Formula, System, Theory, Remark, net Mo loading per cycle at T = 100 °C [atoms/nm²]
thermally activated molybdenum ALD on (110)-oriented Mo with (η6-C6H5Me)2Mo in the first half-cycle and (CH3)2NNH2 in the second, "doses: 10 Pa for 2 s then 100 Pa for 10 s, with 5 s purges", a mean-field microkinetic model on RPBE//rev-vdW-DF2 (worse than guessing on published processes), "this model missed its lab check; the model has no sink for the precursor's carbon, so any that stays limits growth; saturation is unsure, as dense layers rebuild the surface; no growth of Mo, with solid C favoured; that may be false, as this functional puts deposition too far uphill", 0.00